[PBEsol ΔSCF on HSE06 geometries] HfO2/SiO2 gate stack on Si(001), O atom (bonded to 2 Si at 1.65 to 1.66 Å with an angle of 139°; 2.6 Å from the defect's centre; 2.9 Å into the amorphous SiO2 from the Si/SiO2 interface at the channel's upper face) at an O vacancy (charge 0; 2.2 Å into the amorphous SiO2 from the Si/SiO2 interface at the channel's upper face) in a stack (remark: atoms' shifts narrowly missed their lab check; one small model of the interface): core-level O 1s binding-energy shift (relative to the mean line inside the amorphous SiO2 on the channel's upper face without the defect) = -0.36 eV, initial-state part of the O 1s shift (relative to the mean line inside the amorphous SiO2 on the channel's upper face without the defect) = -0.11 eV, final-state (screening) part of the O 1s shift (relative to the mean line inside the amorphous SiO2 on the channel's upper face without the defect) = -0.25 eV